Simulation summary

tetragonal FePt2Ni (space group P4/mmm, No. 123), +1% uniaxial strain along [100] by MACE-MPA-0 (machine-learned potential) -> energy relative to the unstrained cell 0.833 meV/atom, uniaxial stress, positive in tension 1.915 GPa
Ruddlesden-Popper Sr2TiO4, +1.5% biaxial strain in the (001) plane by rigid-ion Morse (force field) -> energy relative to the unstrained cell 3.509 meV/atom, mean in-plane stress, positive in tension 2.623 GPa
monoclinic TiSn3S6Se2 (space group C2, No. 5), +1.6% biaxial strain in the (100) plane by r2SCAN meta-GGA -> energy relative to the unstrained cell 2.165 meV/atom, mean in-plane stress, positive in tension 0.954 GPa
Nb2Co7 (space group C2/m), +1.6% biaxial strain in the (100) plane, other dimensions held by GGA-PBEsol (remark: doubtful) -> energy relative to the unstrained cell 8.239 meV/atom
Mn2Ni3 (space group R-3m), -3.6% biaxial strain in the (10-10) plane by GGA-PBEsol (remark: doubtful: the reference from which the result counts may be unsound) -> energy relative to the unstrained cell 37.28 meV/atom
hexagonal LaYNi4Ga2 (space group P-6m2, No. 187), +2.4% biaxial strain in the (0001) plane by SevenNet-0 (machine-learned potential) -> energy relative to the unstrained cell 7.960 meV/atom, mean in-plane stress, positive in tension 2.981 GPa
BaSnZrTiO6 (space group P4mm), -2.25% biaxial strain in the (001) plane by MACE-MPA-0 (machine-learned potential) -> energy relative to the unstrained cell 6.989 meV/atom, mean in-plane stress, positive in tension -3.489 GPa
trigonal Ca3Au2Zn2Sb4 (space group P-3m1, No. 164), +1.2% biaxial strain in the (0001) plane by PET-MAD-S 1.6 (machine-learned potential) -> energy relative to the unstrained cell 2.999 meV/atom, mean in-plane stress, positive in tension 1.572 GPa
ZrTe5 (space group Cmcm), -2% biaxial strain in the (001) plane by MACE-MPA-0+D3(BJ) (machine-learned potential) -> energy relative to the unstrained cell 4.913 meV/atom, mean in-plane stress, positive in tension -1.236 GPa
monoclinic Sn4Ge2Se3Te3 (space group P2/m, No. 10), +0.5% biaxial strain in the (001) plane by GGA-PBEsol -> energy relative to the unstrained cell 0.295 meV/atom, mean in-plane stress, positive in tension 0.389 GPa
monoclinic ordered Si0.5Ge0.25Sn0.25 (space group P2/m, No. 10), +0.5% biaxial strain in the (010) plane by r2SCAN meta-GGA -> energy relative to the unstrained cell 0.508 meV/atom, mean in-plane stress, positive in tension 0.690 GPa
rhombohedral Cd5Zn2Se2Te5 (space group R3m, No. 160), +0.8% uniaxial strain along [0001] by r2SCAN meta-GGA -> energy relative to the unstrained cell 0.338 meV/atom, uniaxial stress, positive in tension 0.506 GPa
BiSbTe3, nanosheet, +4% uniaxial strain along a shortest lattice vector, other dimensions held by PET-OMat-S (machine-learned potential) -> energy relative to the unstrained cell 7.932 meV/atom, uniaxial stress, positive in tension 1.835 N/m
orthorhombic TiV2W (space group Immm, No. 71), -3% biaxial strain in the (100) plane, other dimensions held by MACE-MPA-0 (machine-learned potential) -> energy relative to the unstrained cell 35.62 meV/atom, mean in-plane stress, positive in tension -13.79 GPa
hexagonal Ti4GeC2P (space group P-6m2, No. 187), +0.5% uniaxial strain along [11-20] by PET-MAD-S 1.6 (machine-learned potential) -> energy relative to the unstrained cell 0.199 meV/atom, uniaxial stress, positive in tension 1.058 GPa
tetragonal Ta2Co (space group I4/mcm, No. 140), +1.5% uniaxial strain along [110] by PET-OMAD-S (machine-learned potential) -> energy relative to the unstrained cell 1.533 meV/atom, uniaxial stress, positive in tension 2.093 GPa
triclinic C2H7N3O2 (space group P-1, No. 2), +2.4% biaxial strain in the (010) plane by MACE-MPA-0+D3(BJ) (machine-learned potential) -> energy relative to the unstrained cell 0.867 meV/atom, mean in-plane stress, positive in tension 0.563 GPa
tetragonal TiAu4 (space group I4/m, No. 87), +1.5% uniaxial strain along [110] by SevenNet-0 (machine-learned potential) -> energy relative to the unstrained cell 0.372 meV/atom, uniaxial stress, positive in tension 0.456 GPa
monoclinic Cu4Ag2Al9 (space group C2/m, No. 12), +0.75% uniaxial strain along [010] by CHGNet 0.3.0 (machine-learned potential) -> energy relative to the unstrained cell 0.163 meV/atom, uniaxial stress, positive in tension 0.437 GPa
trigonal Ga2InPAs2 (space group P3m1, No. 156), +1.5% biaxial strain in the (0001) plane by GFN1-xTB (tight binding) -> energy relative to the unstrained cell 3.867 meV/atom, mean in-plane stress, positive in tension 1.672 GPa
tetragonal Ti5In4 (space group I4/mmm, No. 139), +6.75% shear strain between [100] and [001] by PET-OMat-S (machine-learned potential) -> energy relative to the unstrained cell 13.38 meV/atom, shear stress 3.758 GPa
tetragonal Sc2BC2 (space group I4/mmm, No. 139), +1.5% biaxial strain in the (001) plane by MACE-MPA-0 (machine-learned potential) -> energy relative to the unstrained cell 6.135 meV/atom, mean in-plane stress, positive in tension 5.373 GPa
tetragonal Cu2CrSe4 (space group I-42m, No. 121), +2% uniaxial strain along [001] by r2SCAN+rVV10 -> energy relative to the unstrained cell 0.702 meV/atom, uniaxial stress, positive in tension 0.575 GPa
Ge3SeTe2 (space group Pmmn), -1% biaxial strain in the (100) plane by r2SCAN meta-GGA -> energy relative to the unstrained cell 1.256 meV/atom, mean in-plane stress, positive in tension -0.728 GPa
monoclinic RbUO3Cl (space group P21/m, No. 11), +1% uniaxial strain along [100] by PBEsol+SOC -> energy relative to the unstrained cell 0.283 meV/atom, uniaxial stress, positive in tension 0.448 GPa
cubic Cu4Al (space group P213, No. 198), +3% biaxial strain in the (001) plane by GGA-PBEsol (remark: doubtful) -> energy relative to the unstrained cell 9.908 meV/atom
infinite-layer LaNiO2, +2.4% uniaxial strain along [001] by optPBE-vdW (remark: doubtful) -> energy relative to the unstrained cell 4.856 meV/atom, uniaxial stress, positive in tension 5.053 GPa
monoclinic RuZr5N5 (space group C2/m, No. 12), +3% uniaxial strain along [100], other dimensions held by SevenNet-l3i5 (machine-learned potential) -> energy relative to the unstrained cell 10.29 meV/atom, uniaxial stress, positive in tension 7.455 GPa
trigonal ZrSnS2Se2 (space group P3m1, No. 156), -2.4% biaxial strain in the (0001) plane by PET-MAD-S 1.6+D3(BJ) (machine-learned potential) -> energy relative to the unstrained cell 12.94 meV/atom, mean in-plane stress, positive in tension -3.705 GPa
rhombohedral ordered MgGa0.5Al1.5O4 (space group R3m, No. 160), -2.4% biaxial strain in the (10-10) plane by r2SCAN meta-GGA -> energy relative to the unstrained cell 14.71 meV/atom, mean in-plane stress, positive in tension -10.19 GPa
tetragonal NaCaIrH6 (space group P4/nmm, No. 129), +1.6% biaxial strain in the (001) plane by CHGNet 0.3.0 (machine-learned potential) -> energy relative to the unstrained cell 0.917 meV/atom, mean in-plane stress, positive in tension 0.860 GPa
orthorhombic CoPdNi (space group Imm2, No. 44), +1.6% biaxial strain in the (001) plane, other dimensions held by MACE-MPA-0 (machine-learned potential) -> energy relative to the unstrained cell 8.331 meV/atom, mean in-plane stress, positive in tension 6.342 GPa